DFT results

Within harmonic transition-state theory on optB88-vdW//rev-vdW-DF2, the decomposition of the BO adsorbate to B and O adatoms on ruthenium (10-15) (remark: the same calculation in rev-vdW-DF2 missed its lab check on barriers; the barrier may be too low, as DFT didn't follow the whole path) is found to have a log10(k<sub>f</sub>/s⁻¹) at 200 °C of -4.8, a log10(k<sub>f</sub>/s⁻¹) at 300 °C of -1.8, a log10(k<sub>f</sub>/s⁻¹) at 400 °C of 0.4 and a lg(k<sub>rev</sub>/s⁻¹) at 300 °C, site-normalised, unit coverages of 3.3.